* LiBiPb₂O₆ (R3, No. 146), -0.5% biaxial strain in the (0001) plane: PET-MAD-S 1.6 (machine-learned potential) strain energy per atom 0.419 meV atom⁻¹, average in-plane stress (tensile positive) -0.954 GPa
* HfZrTi₂Se₈ (Pmm2, No. 25), +5.4% shear strain between [100] and [010]: GFN1-xTB (tight binding) (remark: doubtful: it relaxed to a cell whose proportions differ from the given one's by over 8%) strain energy per atom 4.720 meV atom⁻¹, τ 1.186 GPa
* vacancy-ordered double perovskite Cs₂SnI₆, -3% biaxial strain in the (001) plane: r²SCAN strain energy per atom 4.783 meV atom⁻¹, average in-plane stress (tensile positive) -0.596 GPa
* spinel Mg₂GeO₄, +1% biaxial strain in the (110) plane: LDA strain energy per atom 2.151 meV atom⁻¹, average in-plane stress (tensile positive) 3.458 GPa
* NbWS2Se2, sheet, +0.75% biaxial strain in its plane: SevenNet-0 (machine-learned potential) strain energy per atom 1.317 meV atom⁻¹, average in-plane stress σ_2D (+ tensile, − compressive) 0.860 N/m
* SnSi3O8 (C2/m), -2% uniaxial strain along [010]: PET-MAD-S 1.6 (machine-learned potential) strain energy per atom 5.864 meV atom⁻¹, stress along the uniaxial loading direction (positive for tension) -10.98 GPa
* thortveitite-type In₂Si₂O₇, +2.25% biaxial strain in the (100) plane: PBE+D3(BJ) strain energy per atom 7.640 meV atom⁻¹, average in-plane stress (tensile positive) 4.365 GPa
* ZnSnO₃ (C2/m, No. 12), +1.5% uniaxial strain along [001]: rigid-ion Morse (force field) strain energy per atom 1.031 meV atom⁻¹, stress along the uniaxial loading direction (positive for tension) 1.844 GPa
* CaZnO₂ (P4̄m2, No. 115), -0.75% biaxial strain in the (001) plane: PBEsol strain energy per atom 0.587 meV atom⁻¹, average in-plane stress (tensile positive) -0.862 GPa
* Ti6CN5 (P2/m), +0.8% biaxial strain in the (001) plane: CHGNet 0.3.0 (machine-learned potential) strain energy per atom 1.111 meV atom⁻¹, average in-plane stress (tensile positive) 2.294 GPa
* monoclinic HfO₂ (P2₁/c, No. 14), -2% biaxial strain in the (001) plane: PBE strain energy per atom 12.22 meV atom⁻¹, average in-plane stress (tensile positive) -8.204 GPa
* Si₃As₄ (P31c, No. 159), -3.6% biaxial strain in the (0001) plane, other dimensions held: PET-MAD-S 1.6+D3(BJ) (machine-learned potential) strain energy per atom 24.97 meV atom⁻¹, average in-plane stress (tensile positive) -5.128 GPa
* In₆SbAs₅ (P3m1, No. 156), -3% uniaxial strain along [0001], other dimensions held: PBEsol strain energy per atom 8.835 meV atom⁻¹, stress along the uniaxial loading direction (positive for tension) -3.091 GPa
* Cs₂AlGaS₄ (C2, No. 5), +2.4% biaxial strain in the (001) plane, other dimensions held: PBEsol strain energy per atom 2.353 meV atom⁻¹, average in-plane stress (tensile positive) 0.666 GPa
* Al₂NP (P3m1, No. 156), -2.4% uniaxial strain along [1-100]: PBE strain energy per atom 4.075 meV atom⁻¹, stress along the uniaxial loading direction (positive for tension) -3.397 GPa
* Rb₂PbO₃ (Cmcm, No. 63), -0.8% uniaxial strain along [100]: SevenNet-0 (machine-learned potential) strain energy per atom 0.242 meV atom⁻¹, stress along the uniaxial loading direction (positive for tension) -0.454 GPa